crystal, symmetry, case, method, remark, result, experiment
MgS3Se3Zn5, P3m1, -, r2SCAN+D3(BJ)-ATM, -, mean electronic relative permittivity 5.510; long-wavelength refractive index (mean over directions) 2.347; birefringence (extraordinary less ordinary index) -0.014, -
KVOBr3Cl, P1, "+1.5% biaxial strain in the (001) plane, other dimensions held", r2SCAN, doubtful, mean electronic relative permittivity 3.864; long-wavelength refractive index (mean over directions) 1.966, -
ordered BaScAgS2Te0.5Se0.5, Amm2, -, PBEsol, doubtful, mean electronic relative permittivity 8.413; long-wavelength refractive index (mean over directions) 2.901, -
AgAlSiTe4, I-4, -, r2SCAN, -, mean electronic relative permittivity 8.418; long-wavelength refractive index (mean over directions) 2.901, -
Fr2KLuI6, Fm-3m, -, PBEsol, -, mean electronic relative permittivity 3.499; long-wavelength refractive index (mean over directions) 1.871; birefringence (extraordinary less ordinary index) 0.000, -
Ca4N2Se, Cmcm, -, PBEsol, doubtful, mean electronic relative permittivity 6.843; mean lattice thermal conductivity at 300 K 2.706 W/(m K); mean lattice thermal conductivity at 300 K with a single isotope of each element 2.730 W/(m K); long-wavelength refractive index (mean over directions) 2.616, -
CaO5TeZn, C2/c, -, PBEsol, -, mean electronic relative permittivity 4.021; long-wavelength refractive index (mean over directions) 2.005, -
Th4N4BrCl3, I4mm, -, EV93, -, mean electronic relative permittivity 5.653; long-wavelength refractive index (mean over directions) 2.377; birefringence (extraordinary less ordinary index) -0.209, -
Mg3NbO8Sb, R3m, -, LDA, -, mean electronic relative permittivity 3.644; long-wavelength refractive index (mean over directions) 1.909; birefringence (extraordinary less ordinary index) 0.057, -
Mg2O3Zn, Cc, -1.2% equibiaxial strain in (001), r2SCAN+D4, -, mean electronic relative permittivity 3.206; long-wavelength refractive index (mean over directions) 1.791, -
BrCl3CsGeRb, Imm2, -, PBEsol, doubtful, mean electronic relative permittivity 4.806; long-wavelength refractive index (mean over directions) 2.192, -
wurtzite TeZn, P6_3mc, +2.4% equibiaxial strain in (10-10), PBEsol, doubtful, mean electronic relative permittivity 8.908; long-wavelength refractive index (mean over directions) 2.985, "unstrained TeZn (cubic, F-43m): electronic permittivity 7.3 (300 K), refractive index 2.99 (at 633 nm)"
Al2BiLaO6, I4mm, -, r2SCAN+D3(BJ)-ATM, -, mean electronic relative permittivity 5.071; long-wavelength refractive index (mean over directions) 2.252; birefringence (extraordinary less ordinary index) -0.100, -
Ga2N4ScY, P4mm, -, r2SCAN+D3(BJ)-ATM, doubtful, mean electronic relative permittivity 8.484; long-wavelength refractive index (mean over directions) 2.913, -
AuCsPRb, P2_1/m, -, AK13, -, mean electronic relative permittivity 4.904; long-wavelength refractive index (mean over directions) 2.214, -
B2Ba2CdO6, C2/m, "ε_[010] = +3%, uniaxial", N12, -, mean electronic relative permittivity 3.436; long-wavelength refractive index (mean over directions) 1.853, -